Calculated properties

the aqueous cleavage of the Si-O bond of SiF3-OSiH3 (a cluster model of SiO2) by HF, 4 further explicit waters, etchant at 1 mol/L, associative path by PBE0-D3(BJ)/SMD//B3LYP-D4 (remark: this method missed its lab check; no saddle was found, so a constrained structure stands in for it) => Gibbs free energy of the first transition state (Si-F bond formation and H transfer) relative to the separated reactants at 25 °C 28.4 kJ/mol
aqueous cleavage of the Ge-O bond of Ge(GeH3)(OH)2-OGeH3 (a cluster model of germanium's native oxide) by H2O2 (keeping its O-O bond), 3 extra explicit H2O, [etchant] = 1 M, associative pathway by ωB97M-V/SMD//B3LYP-D4 (remark: this method missed its lab check; in ωB97M-V/SMD it lies below a neighboring minimum, so is no barrier from that side) => Gibbs free energy of the first transition state (Ge-O bond formation and 2 H transfers) relative to the separated reactants at 25 °C 78.4 kJ/mol, ΔG of TS2 vs. separated reactants (H transfer, 25 °C) 73.5 kJ/mol, G(TS3, Ge-O breaking) − ΣG(isolated reactants) at 25 °C 43.1 kJ/mol
the aqueous cleavage of the Si-N bond of SiF3-N(SiH3)2 (a cluster model of silicon nitride) by F⁻, 6 further explicit waters, etchant at 1 mol/L, associative path by ωB97M-V/C-PCM//B3LYP-D4 (remark: this method missed its lab check; no saddle was found, so a constrained structure stands in for it) => first transition-state free energy referenced to the reactants at infinite separation (silicon–fluorine bond formation, 25 °C) 30.2 kJ/mol
reaction of aqueous HF2⁻ with Si(SiH3)3-Cl (a cluster model of Si after halogen etching) that breaks the Si-Cl bond, 2 extra explicit H2O, [etchant] = 1 M, associative pathway by PBE0-D3(BJ)/SMD//B3LYP-D4 (remark: this method missed its lab check; in ωB97M-V/SMD it lies below a neighboring minimum, so is no barrier from that side) => first transition-state free energy referenced to the reactants at infinite separation (silicon–fluorine bond formation, 25 °C) 25.2 kJ/mol
HF2⁻-mediated Si–Ge bond scission in the SiGe model cluster Si(OH)F2-GeH3 in water, 3 extra explicit H2O, [etchant] = 1 M, associative pathway by r²SCAN-D4/SMD//B3LYP-D4 (remark: this method missed its lab check) => first transition-state free energy referenced to the reactants at infinite separation (silicon–fluorine bond formation, 25 °C) 11.5 kJ/mol, relative Gibbs energy of intermediate 1 (adduct, 25 °C, separated reactants = 0) -8.8 kJ/mol, Gibbs energy at 25 °C of the 2nd TS (Si–F bond formation, 4 hydrogen transfers) minus that of the separated reactants 25.9 kJ/mol, relative Gibbs energy of the adduct INT2 (25 °C, separated reactants as zero) -20.1 kJ/mol, G(TS3, Si-Ge breaking) − ΣG(isolated reactants) at 25 °C 17.3 kJ/mol, G_rel of intermediate 3 (bond cleaved, new substituent on the central atom, 25 °C, zero at isolated reactants) -5.3 kJ/mol
aqueous oxidation of the Si-Si bond of SiF3-SiH2PH2 (a cluster model of phosphorus-doped silicon) by HO2⁻, 1 M etchant, +3 explicit H2O, multi-step oxidation by PBE0-D3(BJ)/SMD//B3LYP-D4 (remark: this method missed its lab check; no saddle was found, so a constrained structure stands in for it) => first transition-state free energy referenced to the reactants at infinite separation (silicon–oxygen bond formation, 25 °C) 22.2 kJ/mol
the aqueous cleavage of the Ge-Si bond of GeH2F-SiH3 (a cluster model of SiGe) by HF2⁻, 3 further explicit waters, etchant at 1 mol/L, associative path by DLPNO-CCSD(T)/CBS//B3LYP-D4 plus ωB97M-V/SMD solvation (remark: this method missed its lab check; no saddle was found, so a constrained structure stands in for it) => Gibbs free energy of the first transition state (Ge-F bond formation and H transfer) relative to the separated reactants at 25 °C 34.1 kJ/mol, ΔG‡(TS2) with respect to the separated reactants for Ge–Si bond scission at 25 °C 161.9 kJ/mol
OH⁻-induced splitting of the Si–N bond of the water-solvated silicon nitride cluster SiF3-N(SiH3)2, 1 further explicit water, etchant at 1 mol/L, associative path by PBE0-D3(BJ)/SMD//B3LYP-D4 (remark: this method missed its lab check; no saddle was found, so a constrained structure stands in for it; with so few waters the separated reactants lie too high, so the etchant seems too reactive) => Gibbs free energy of the first transition state (Si-O bond formation and H transfer) relative to the separated reactants at 25 °C 32.3 kJ/mol
wet-etch step in which aqueous HCl breaks the In-O bond of In(OH)2(H2O)-OZn(OH)(H2O)2 (cluster model of an IGZO- or ITO-type oxide of In, Ga, Zn or Sn), 3 additional explicit water molecules, 1 M preassociated etchant, incoming ligand binds to the metal first by PBE0-D3(BJ)/SMD//B3LYP-D4 (remark: this method missed its lab check; includes the metal's uptake of water; the metal may hold too few waters; forms with a further bridge, which can be much lower, were left out) => first transition-state free energy referenced to the reactants at infinite separation (indium–chlorine bond formation, 25 °C) -31.9 kJ/mol, G(intermediate) − G(separated reactants) at 25 °C (bond intact, new non-aqua ligand on the metal) -75.3 kJ/mol, ΔG‡(TS2) with respect to the separated reactants for In–O bond scission at 25 °C -39.7 kJ/mol
Si–N hydrolysis at SiF2-NH in cyclic SiF2NH(SiH2NH)2 (silicon nitride cluster model, aq, H3PO4-assisted), 3 extra explicit H2O, [etchant] = 1 M, associative pathway by ωB97M-V/C-PCM//B3LYP-D4 (remark: this method missed its lab check; the vibrations don't confirm a saddle) => first transition-state free energy referenced to the reactants at infinite separation (silicon–oxygen bond formation, 25 °C) 43.5 kJ/mol
the aqueous oxidation of the Si-H bond of Si(SiH3)2(OH)-H (a cluster model of silicon) by peracetic acid with HF, 3 further explicit waters, etchant at 1 mol/L, its parts already together, multistep oxidation by ωB97M-V/SMD//B3LYP-D4 (remark: this method missed its lab check; in ωB97M-V/SMD it lies below a neighboring minimum, so is no barrier from that side) => Gibbs free energy of the first transition state (Si-O bond formation and H transfer) relative to the separated reactants at 25 °C 57.0 kJ/mol
the aqueous cleavage of the Si-Si bond of Si(SiH3)F2-SiH3 (a cluster model of silicon) by F⁻, 1 further explicit water, etchant at 1 mol/L, associative path by PBE0-D3(BJ)/SMD//B3LYP-D4 (remark: this method missed its lab check; no saddle was found, so a constrained structure stands in for it; in ωB97M-V/SMD it lies below a neighboring minimum, so is no barrier from that side; with so few waters the separated reactants lie too high, so the etchant seems too reactive) => first transition-state free energy referenced to the reactants at infinite separation (silicon–fluorine bond formation, 25 °C) 29.2 kJ/mol, free energy of the second transition state (Si–Si bond breaking) with respect to the isolated reactants at 25 °C 11.5 kJ/mol